Simulation summary

transition-state theory with Eckart tunneling on ωB97M-V//ωB97X-D3(BJ) predicts that the gas-phase reaction of IrCl3 with CH3OH giving the oxidative-addition product IrH(CH3O)Cl3 (remark: this method missed its lab check on rates; may be far slower at low pressure; the pair may be trapped as a complex; strong spin-orbit coupling is left out) has a log₁₀ reaction probability per collision (100 °C, high-pressure limit) of -13.2, a log₁₀ reaction probability per collision (200 °C, high-pressure limit) of -11.6, a log₁₀ reaction probability per collision (300 °C, high-pressure limit) of -10.5 and a log₁₀ reaction probability per collision (400 °C, high-pressure limit) of -9.7. r2SCAN + T-matrix and Boltzmann transport predicts that V on Al's site in α-Al2O3 (R-3c) (neutral, 2 unpaired electrons, averaged over directions) (remark: this method missed its lab check; leaves out scattering by the defect's spin or reorientation) has a κL at 300 K with 1 × 10¹⁷ defects/cm³ of 39.5 W/(m·K), a κ_lat(300 K) at a defect concentration of 1×10¹⁸ cm⁻³ of 39.5 W/(m·K), a κ_lat(300 K) at a defect concentration of 1×10¹⁹ cm⁻³ of 39.1 W/(m·K), a phononic thermal conductivity at 300 K with 1 × 10²⁰ defects per cubic centimeter of 36.0 W/(m·K) and a lattice thermal conductivity at 300 K for a defect concentration of 1 × 10²¹ cm⁻³ of 25.1 W/(m·K).